Computed values

SevenNet-l3i5 (machine-learned potential) run on BeMg4Se3Te2 in Imm2, #44 finished: compression modulus = 41 GPa
PET-OMat-S (machine-learned potential) run on KScTe2 in R-3m, #166, with the lattice vectors of RbScTe2 finished: second-order elastic constant C44 = 13.08 GPa, Poisson's ratio (Voigt–Reuss–Hill average) = 0.226, longitudinal wave velocity of the polycrystalline aggregate = 3.291 km/s, polycrystalline shear wave velocity = 1.958 km/s, elastic Debye temperature θ_D = 197.7 K
PBEsol run on CdMnSSe in Pmm2, on the lattice of CdZnSSe finished: mean nearest-neighbor separation = 2.453 angstrom, mean bond length between the Mn site and its 4 nearest neighbours = 2.398 angstrom
HSE06 run on CdO2Pb4S12Sr4Zn in P-4, #81 finished: cell volume per atom = 26 Å^3/atom
LDA run on Ca5S4Se in C2/m, #12 (remark: doubtful) finished: m_e* = 0.40 mₑ
HSE06+BSE run on F6IRb in R-3m, #166 finished: binding energy of the lowest Q = 0 exciton = 2.396 eV, lowest bright exciton energy = 2.675 eV, strong optical absorption onset E_onset at 10 μm⁻¹ = 2.563 eV, reflectivity at 589 nm = 8.346 %, index of refraction at 589 nm = 1.812
PET-OMat-S (machine-learned potential) run on CdPd2 in C2/m, #12 finished: shear modulus (VRH average) = 38.91 GPa, E_VRH = 105.7 GPa, Poisson's ratio (Voigt–Reuss–Hill average) = 0.358, longitudinal wave velocity of the polycrystalline aggregate = 4.055 km/s, polycrystalline shear wave velocity = 1.905 km/s, elastic Debye temperature θ_D = 249.3 K
PET-OMat-S (machine-learned potential) run on AuCrFe2N in P4/mmm, #123 finished: second-order elastic constant C44 = 70.48 GPa, Poisson's ratio (Voigt–Reuss–Hill average) = 0.145, longitudinal wave velocity of the polycrystalline aggregate = 4.043 km/s, polycrystalline shear wave velocity = 2.605 km/s, elastic Debye temperature θ_D = 375.3 K